compound; space group; theory; result
Rh2VNb; P4/mmm; r2SCAN + SOC; orbital moments (spins along b, V) -0.003 μB
Co4YLaP4; P4/mmm; r2SCAN + SOC; "orbital moments (spins along c, Co) 0.028 μB; orbital moments (spins along a, Co) 0.020 μB"
IrMnSe4; P2/m; r2SCAN + SOC; "orbital moments (spins along [1 0 0.30], Mn) 0.014 μB; orbital moments (spins along [−0.42 0 1], Mn) 0.023 μB"
InNi9Mn2; P4/mmm; r2SCAN + SOC; "orbital moments (spins along c, Mn) 0.013 μB; orbital moments (spins along a, Mn) 0.013 μB"